Computed values

## Nd10In3Te3 (P-62m)
r2SCAN+rVV10 results
average volume per atom: 30.8 Å3/atom

## Ag<sub>2</sub>CuAsO<sub>4</sub> (P1, no. 1), C interstitial defect
the study of a defect (r2SCAN, against HSE06's band edges) results
defect formation enthalpy at mid-gap E<sub>F</sub> under the growth conditions most favourable to the defect: 4.02 eV
midgap interstitial formation energy E<sub>form</sub> relative to the elemental phase: 2.17 eV

## Sr2Ag6In (P-3m1), compare: mixture
PBEsol against the same mixture relaxed again results
formation energy with respect to competing phases (PBEsol): 40 meV/atom

## BaSiO<sub>3</sub> (100) (P2<sub>1</sub>/c, no. 14)
r2SCAN+rVV10 results
remark: about 1.5 eV less on a face of like energy
χ (semilocal DFT): 1.12 eV
semilocal ionization energy: 6.59 eV

## Ti2GeSi3 (C2221), interstitial He
r²SCAN results
binding energy of an extra helium atom to the host lattice: -3.67 eV
ΔV on adding one He atom: 10.0 Å3
change in total magnetic moment of the cell on adding one He atom: 0.00 Bohr magnetons

## NaCl-type LaBi
r²SCAN results
calculated density: 7.82 g/cm^3
cohesive energy per atom: 4.42 eV atom⁻¹
N(E<sub>F</sub>): 0.066 per eV per atom

## TiMnPt<sub>2</sub> (P4/mmm, no. 123)
r²SCAN results
E<sub>f</sub>: -0.88 eV atom⁻¹

## Bi<sub>3</sub>TiNbO<sub>9</sub> (P2<sub>1</sub>, no. 4)
r²SCAN results
calculated density: 8.11 g/cm^3
decomposition energy ΔE<sub>d</sub> (compound minus competing phases): -5 meV/atom
cohesive energy per atom: 5.29 eV atom⁻¹

## MgRuO<sub>4</sub> (110) (P2/c, no. 13)
r²SCAN results
ΔE<sub>ads</sub> of undissociated H<sub>2</sub> at the r²SCAN level: -0.15 eV

## Ca<sub>2</sub>ScTaO<sub>6</sub> (P2<sub>1</sub>/c, no. 14)
PBEsol results
elastic shear modulus: 94 GPa
Young's modulus E: 237 GPa

## spinel CoMn<sub>2</sub>O<sub>4</sub>
r²SCAN results
largest atom-resolved magnetic moment: 3.28 Bohr magnetons
μ_0M_s: 0.78 T
E(lowest non-FM order) − E(FM): -111 meV per magnetic atom
experimental value: CoMn2O4 (spinel): saturation moment per atom 0.014 μB (4 K)

## TbRhSn (11-21) (P-62m, no. 189), slab: large
r²SCAN results
adsorption energy E<sub>ads</sub> of H at the r2SCAN level: -0.55 eV